Computed values

According to r²SCAN+D3(BJ), ordered Al0.5In0.5SiS3 in #149 has a bulk modulus of 40 GPa.